First-principles data

r2SCAN+rVV10//rev-vdW-DF2 gives adsorbed H<sub>2</sub>O → adsorbed OH + adsorbed H on Ru(0001) bearing 1.9 adsorbed chd per nm² (1.59 nm² cell, chd: 1,3-cyclohexadiene) (remark: the same calculation in rev-vdW-DF2 missed its lab check on clean surfaces' barriers; the clean surface's cell may differ in width) a difference in gas-referenced transition-state energy between the covered and clean surfaces (covered − clean) of -0.13 eV.